Computed values

Within LDA, TiCuAgF8 (P3m1) is found to have a calculated band gap of 0.00 eV.